According to r2SCAN + Landauer transport, Ag substituting for Ni at the Σ3 (112)[1-10] symmetric tilt grain boundary in CsCl-type NiAl (2.49 solute atoms per nm²) (remark: this method missed its lab check on pure metals' clean boundaries; may not be converged) has a change in specific resistance relative to the clean grain boundary of 0.010 fΩ m², an areal resistance of 0.301 fΩ m², a mean probability of electron backscattering at the interface of 23.9 % and an areal Landauer conductance of 0.7967 ×10¹⁵ S/m².
According to LAK + Landauer transport, interstitial O at the asymmetric 52.2° grain boundary (3 -4 0)/(2 -11 10) (Σ75) in bcc Mo (site ranked 11 of 142 from the most stable by a learned potential, 0.67 solute atoms per nm²) (remark: the same calculation in r2SCAN missed its lab check on pure metals' clean boundaries) has a change in specific resistance relative to the clean grain boundary of 0.068 fΩ m², an areal resistance of 1.07 fΩ m², a mean electron reflection probability for incidence from the (3 -4 0) grain of 55.1 %, a mean electron reflection probability for incidence from the (2 -11 10) grain of 54.4 % and an areal Landauer conductance of 0.5138 ×10¹⁵ S/m².
According to LAK + Landauer transport, fcc Rh Σ27 (1 -4 1)/(-11 -4 5) asymmetric grain boundary (θ = 35.4°) with interstitial O (site ranked 1 of 146 from the most stable by a learned potential, 1.09 solute atoms per nm²) (remark: the same calculation in r2SCAN missed its lab check on pure metals' clean boundaries) has a change in specific resistance relative to the clean grain boundary of -0.002 fΩ m², an areal resistance of 0.430 fΩ m², a mean electron reflection probability for incidence from the (1 -4 1) grain of 50.8 %, a mean electron reflection probability for incidence from the (-11 -4 5) grain of 50.3 % and an areal Landauer conductance of 1.176 ×10¹⁵ S/m².
According to LAK + Landauer transport, Mg at the Σ3(112)[1-10] symmetric tilt GB in fcc Cu (substituting for Cu, 3.19 solute atoms per nm²) (remark: the same calculation in r2SCAN missed its lab check on pure metals' clean boundaries; may not be converged) has a change in specific resistance relative to the clean grain boundary of 0.046 fΩ m², an areal resistance of 0.155 fΩ m², a mean probability of electron backscattering at the interface of 14.9 % and an areal Landauer conductance of 0.9580 ×10¹⁵ S/m².
According to r2SCAN + Landauer transport, Ta substituting for Al at the Σ5 (310)[001] symmetric tilt grain boundary in CsCl-type RuAl (1.18 solute atoms per nm²) (remark: this method missed its lab check on pure metals' clean boundaries; the solute hardly binds there; the solute's site lies off the boundary plane; may not be converged) has a change in specific resistance relative to the clean grain boundary of 0.030 fΩ m², an areal resistance of 2.42 fΩ m², a mean probability of electron backscattering at the interface of 76.0 % and an areal Landauer conductance of 0.3137 ×10¹⁵ S/m².
According to PBEsol + Landauer transport, B at the (11-24)[1-100] symmetric tilt grain boundary in hcp Ru (interstitial, 3.1 solute atoms per nm²) (remark: the same calculation in r2SCAN missed its lab check on pure metals' clean boundaries; may not be converged) has a change in specific resistance relative to the clean grain boundary of -0.054 fΩ m², an areal resistance of 0.687 fΩ m², a mean probability of electron backscattering at the interface of 54.6 % and an areal Landauer conductance of 0.7948 ×10¹⁵ S/m².
At the LAK + Landauer transport level, the Ti-decorated Σ3(111)/[1-10] coherent twin GB in fcc-Ir (substituting for Ir, 1.3 solute atoms per nm²) (remark: the same calculation in r2SCAN missed its lab check on pure metals' clean boundaries; may not be converged) shows a change in specific resistance relative to the clean grain boundary of 0.0993 fΩ m², an areal resistance of 0.199 fΩ m², a mean probability of electron backscattering at the interface of 27.0 % and an areal Landauer conductance of 1.358 ×10¹⁵ S/m².
According to PBEsol + Landauer transport, O at an interstitial site of the asymmetric 104° (2 -3 5)/(-1 0 -1) grain boundary in NiSi with the MnP structure (site ranked 1 of 156 from the most stable by a learned potential, 0.79 solute atoms per nm²) (remark: the same calculation in r2SCAN missed its lab check on pure metals' clean boundaries; may depend on the cell's size; may not be converged) has a change in specific resistance relative to the clean grain boundary of 0.020 fΩ m², an areal resistance of 1.87 fΩ m², a mean electron reflection probability for incidence from the (2 -3 5) grain of 51.4 %, a mean electron reflection probability for incidence from the (-1 0 -1) grain of 55.1 % and an areal Landauer conductance of 0.2840 ×10¹⁵ S/m².